DFT results

Within HISS, the H–Ti complex (Hᵢ–Ti_Si) in β-Si₃N₄ (total magnetic moment 1 μB for q = 0 and 0 μB for q = -1, metastable configuration at q = 0) (remark: a lower electronic state was found; such values missed their lab check) is found to have a reorganisation energy λ for q = 0, starting at the q = -1 equilibrium geometry of 2.45 eV and a reorganisation energy λ for q = -1, starting at the q = 0 equilibrium geometry of 3.91 eV.
A Ni interstitial defect in α-Al₂O₃ in R3̄c, no. 167 (net magnetization 2 μB (q = +2), 1 μB (q = +1)) was studied in HISS (remark: such values missed their lab check), where its reorganisation energy λ for q = +2, starting at the q = +1 equilibrium geometry equals 1.61 eV, its Huang–Rhys factor on the q = +2 potential energy surface, starting from the q = +1 structure equals 20, its ħΩ (charge +2, +2/+1 configuration coordinate) equals 72 meV, its reorganisation energy λ for q = +1, starting at the q = +2 equilibrium geometry equals 1.61 eV, its Huang–Rhys factor on the q = +1 potential energy surface, starting from the q = +2 structure equals 21 and its ħΩ (charge +1, +2/+1 configuration coordinate) equals 71 meV.
Within HSE06, the O self-interstitial in monoclinic Ga₂O₃ (net magnetization 1 μB (q = +1), 0 μB (q = 0)) (remark: such values missed their lab check) is found to have a reorganisation energy λ for q = +1, starting at the q = 0 equilibrium geometry of 1.46 eV, a Huang–Rhys factor on the q = +1 potential energy surface, starting from the q = 0 structure of 45, a ħΩ (charge +1, +1/0 configuration coordinate) of 28 meV, a reorganisation energy λ for q = 0, starting at the q = +1 equilibrium geometry of 1.76 eV, a Huang–Rhys factor on the q = 0 potential energy surface, starting from the q = +1 structure of 42 and a ħΩ (charge 0, +1/0 configuration coordinate) of 38 meV.
Interstitial H in wurtzite BeO in P63mc (net spin 0 μB at charge +1 and 1 μB at charge 0, in a metastable form at charge 0) was studied in r²SCAN (remark: one charge is never the lowest (negative U); such values missed their lab check), where its reorganisation energy λ for q = +1, starting at the q = 0 equilibrium geometry equals 3.48 eV, its Huang–Rhys factor on the q = +1 potential energy surface, starting from the q = 0 structure equals 33, its ħΩ (charge +1, +1/0 configuration coordinate) equals 101 meV, its ħΩ (charge 0, +1/0 configuration coordinate) equals 82 meV and its FWHM at 0 K of the luminescence from hole capture by a centre of charge 0 equals 1.12 eV.
Within HSE06, C on Si's site next to F on O's site in alpha-quartz SiO2 in P3221 (net spin 1 μB at charge 0 and 0 μB at charge -1, in a metastable form at charge -1) (remark: it has rearranged away from the named sites; such values missed their lab check) is found to have a reorganisation energy λ for q = 0, starting at the q = -1 equilibrium geometry of 1.99 eV, a Huang–Rhys factor on the q = 0 potential energy surface, starting from the q = -1 structure of 38, a ħΩ (charge 0, 0/-1 configuration coordinate) of 46 meV, a reorganisation energy λ for q = -1, starting at the q = 0 equilibrium geometry of 1.86 eV, a Huang–Rhys factor on the q = -1 potential energy surface, starting from the q = 0 structure of 32 and a ħΩ (charge -1, 0/-1 configuration coordinate) of 52 meV.
Within DD-r2SCAN, the vacancy–Sc complex (V_Si–Sc_Si) in 4H-SiC in P6₃mc, no. 186 (h and k Si sites, moment 2 μB for q = -1 and 3 μB for q = -2, metastable structure for q = -1) (remark: the same atoms are lower as another defect; may be a broken-symmetry spin state; the spin is unsure; the pair isn't bound at some charges; such values missed their lab check) is found to have a reorganisation energy λ for q = -1, starting at the q = -2 equilibrium geometry of 0.24 eV, a Huang–Rhys factor on the q = -1 potential energy surface, starting from the q = -2 structure of 3.4, a ħΩ (charge -1, -1/-2 configuration coordinate) of 57 meV, a reorganisation energy λ for q = -2, starting at the q = -1 equilibrium geometry of 0.24 eV, a Huang–Rhys factor on the q = -2 potential energy surface, starting from the q = -1 structure of 3.4 and a ħΩ (charge -2, -1/-2 configuration coordinate) of 57 meV.
The H–W complex (Hᵢ–W_Hf) in HfZrO₄ in Pc, no. 7 (total magnetic moment 1 μB for q = -2 and 0 μB for q = -3, metastable configuration at q = -2) was studied in DD-r2SCAN (remark: such values missed their lab check), where its reorganisation energy λ for q = -2, starting at the q = -3 equilibrium geometry equals 0.99 eV, its Huang–Rhys factor on the q = -2 potential energy surface, starting from the q = -3 structure equals 30, its ħΩ (charge -2, -2/-3 configuration coordinate) equals 27 meV, its reorganisation energy λ for q = -3, starting at the q = -2 equilibrium geometry equals 0.96 eV, its Huang–Rhys factor on the q = -3 potential energy surface, starting from the q = -2 structure equals 27 and its ħΩ (charge -3, -2/-3 configuration coordinate) equals 28 meV.
Within r²SCAN, the vacancy–P complex (V_Si–P_Ge) in zincblende SiGe (ordered alloy, total magnetic moment 2 μB for q = -1 and 1 μB for q = -2) (remark: the spin is unsure; such values missed their lab check) is found to have a reorganisation energy λ for q = -1, starting at the q = -2 equilibrium geometry of 0.13 eV, a Huang–Rhys factor on the q = -1 potential energy surface, starting from the q = -2 structure of 8.9, a ħΩ (charge -1, -1/-2 configuration coordinate) of 14 meV, a reorganisation energy λ for q = -2, starting at the q = -1 equilibrium geometry of 0.10 eV, a Huang–Rhys factor on the q = -2 potential energy surface, starting from the q = -1 structure of 7.2 and a ħΩ (charge -2, -1/-2 configuration coordinate) of 14 meV.
The Si–B complex (Siᵢ–B_Si) in Si-I (net magnetization 0 μB (q = +1), 1 μB (q = 0)) was studied in r²SCAN (remark: one charge is never the lowest (negative U); such values missed their lab check), where its reorganisation energy λ for q = +1, starting at the q = 0 equilibrium geometry equals 0.64 eV, its Huang–Rhys factor on the q = +1 potential energy surface, starting from the q = 0 structure equals 22, its ħΩ (charge +1, +1/0 configuration coordinate) equals 29 meV and its ħΩ (charge 0, +1/0 configuration coordinate) equals 21 meV.
In-site Re in cubic InP in F4̄3m, no. 216 (net magnetization 1 μB (q = +1), 0 μB (q = 0)) was studied in HISS (remark: such values missed their lab check), where its reorganisation energy λ for q = +1, starting at the q = 0 equilibrium geometry equals 0.11 eV, its Huang–Rhys factor on the q = +1 potential energy surface, starting from the q = 0 structure equals 5.1, its ħΩ (charge +1, +1/0 configuration coordinate) equals 18 meV, its reorganisation energy λ for q = 0, starting at the q = +1 equilibrium geometry equals 0.11 eV, its Huang–Rhys factor on the q = 0 potential energy surface, starting from the q = +1 structure equals 5.1 and its ħΩ (charge 0, +1/0 configuration coordinate) equals 19 meV.
Ti-site Y in anatase TiO₂ in I4₁/amd, no. 141 (net magnetization 1 μB (q = 0), 0 μB (q = -1)) was studied in HISS (remark: the same atoms are lower as another defect; such values missed their lab check), where its reorganisation energy λ for q = 0, starting at the q = -1 equilibrium geometry equals 1.67 eV, its Huang–Rhys factor on the q = 0 potential energy surface, starting from the q = -1 structure equals 41, its ħΩ (charge 0, 0/-1 configuration coordinate) equals 37 meV, its reorganisation energy λ for q = -1, starting at the q = 0 equilibrium geometry equals 1.72 eV, its Huang–Rhys factor on the q = -1 potential energy surface, starting from the q = 0 structure equals 40 and its ħΩ (charge -1, 0/-1 configuration coordinate) equals 39 meV.
Sr on Hf's site in HfO2 in Pca21 (net spin 0 μB at charge 0 and 1 μB at charge -1) was studied in HSE06 (remark: a lower electronic state was found; one charge is never the lowest (negative U); such values missed their lab check), where its reorganisation energy λ for q = 0, starting at the q = -1 equilibrium geometry equals 2.14 eV, its Huang–Rhys factor on the q = 0 potential energy surface, starting from the q = -1 structure equals 59, its ħΩ (charge 0, 0/-1 configuration coordinate) equals 33 meV and its ħΩ (charge -1, 0/-1 configuration coordinate) equals 24 meV.
Ti-site vanadium in tetragonal SrTiO₃ (net magnetization 0 μB (q = +1), 1 μB (q = 0)) was studied in HSE06 (remark: depends on the cell's size; may include a distortion of the host itself; such values missed their lab check), where its reorganisation energy λ for q = +1, starting at the q = 0 equilibrium geometry equals 1.14 eV, its Huang–Rhys factor on the q = +1 potential energy surface, starting from the q = 0 structure equals 23, its ħΩ (charge +1, +1/0 configuration coordinate) equals 43 meV, its reorganisation energy λ for q = 0, starting at the q = +1 equilibrium geometry equals 1.18 eV, its Huang–Rhys factor on the q = 0 potential energy surface, starting from the q = +1 structure equals 27 and its ħΩ (charge 0, +1/0 configuration coordinate) equals 37 meV.
A vacancy on the La sublattice in rhombohedral perovskite LaAlO₃ (net magnetization 1 μB (q = -2), 0 μB (q = -3)) was studied in HSE06 (remark: from an extrapolated curve; such values missed their lab check), where its reorganisation energy λ for q = -2, starting at the q = -3 equilibrium geometry equals 1.06 eV and its Huang–Rhys factor on the q = -2 potential energy surface, starting from the q = -3 structure equals 43.